{"compound": "rhombohedral Y2Fe17N3", "space_group": "R-3m", "method": "r2SCAN", "heat of formation [eV per atom]": -0.27}
{"compound": "rhombohedral HfFe₉Ge₄Si₂Bi", "space_group": "#160", "method": "r2SCAN", "heat of formation [eV per atom]": -0.11}
{"compound": "Sc2W", "space_group": "P4/nmm", "method": "r2SCAN", "heat of formation [eV per atom]": 0.08}
{"compound": "tetragonal Cu₂MnGeO₄", "space_group": "#82", "method": "r²SCAN+U", "heat of formation [eV per atom]": -1.37}